FePdZr4 (P4/mmm) was studied in SevenNet-l3i5 (machine-learned potential), where its elastic modulus C44 equals 21.34 GPa, its Poisson's ratio (Hill) equals 0.413, its aggregate compressional wave velocity VP equals 4.566 km/s, its speed of sound (shear waves, polycrystal) equals 1.756 km/s and its ΘD (elastic) equals 220.8 K. Hg2SSe3Zn2 (R3m) was studied in Stillinger-Weber (force field), where its elastic modulus C44 equals 21.00 GPa, its Poisson's ratio (Hill) equals 0.332, its aggregate compressional wave velocity VP equals 3.765 km/s, its speed of sound (shear waves, polycrystal) equals 1.889 km/s and its ΘD (elastic) equals 217.1 K. GeNi2Pt2Si (P4mm) was studied in PET-OMat-S (machine-learned potential), where its elastic modulus C44 equals 39.23 GPa, its Poisson's ratio (Hill) equals 0.381, its aggregate compressional wave velocity VP equals 4.543 km/s, its speed of sound (shear waves, polycrystal) equals 1.991 km/s and its ΘD (elastic) equals 281.8 K. Within MACE-MPA-0 (machine-learned potential), SbSrZr (I4/mmm) is found to have an elastic modulus C44 of 27.35 GPa, a Poisson's ratio (Hill) of 0.261, an aggregate compressional wave velocity VP of 3.730 km/s, a speed of sound (shear waves, polycrystal) of 2.122 km/s and a ΘD (elastic) of 227.5 K. TaNbRu (I4mm) was studied in PET-MAD-S 1.6 (machine-learned potential), where its elastic modulus C44 equals 106.7 GPa and its Poisson's ratio (Hill) equals 0.296. Bi3In4Se (I-42m) was studied in SevenNet-0 (machine-learned potential), where its elastic modulus C44 equals 9.07 GPa, its largest normal-mode wavenumber at the simulation cell's Brillouin-zone center equals 135.2 cm⁻¹, its Poisson's ratio (Hill) equals 0.387, its aggregate compressional wave velocity VP equals 2.621 km/s, its speed of sound (shear waves, polycrystal) equals 1.126 km/s and its ΘD (elastic) equals 112.3 K. BaO8Si2Sr2Zn (P-3m1) was studied in rigid-ion Morse (force field), where its elastic modulus C44 equals 38.43 GPa, its Poisson's ratio (Hill) equals 0.283, its aggregate compressional wave velocity VP equals 5.567 km/s, its speed of sound (shear waves, polycrystal) equals 3.064 km/s and its ΘD (elastic) equals 427.5 K. La4SSe2Sn (I4/mmm) was studied in PET-OMat-S (machine-learned potential), where its elastic modulus C44 equals 17.79 GPa, its largest normal-mode wavenumber at the simulation cell's Brillouin-zone center equals 234.2 cm⁻¹, its energy of mixing ΔE_mix (reference states: La4SnSe3 and La4SnS3, both in space group I4/mmm) equals 0.243 meV/atom, its Poisson's ratio (Hill) equals 0.285, its aggregate compressional wave velocity VP equals 4.142 km/s and its speed of sound (shear waves, polycrystal) equals 2.272 km/s.